Computed values

Compound & Case & Functional & Remark & Most stable charge state over the full EF range of the a-In3GaZn2O8 bandgap [e] \\
\hline
In_Hf near the a-HfO2/a-In3GaZn2O8 interface & distance to interface 1 = 1.2 Å, in a-HfO2, O coordination number 6 & TASK & one site in one model; shallow levels aren't counted & -1 \\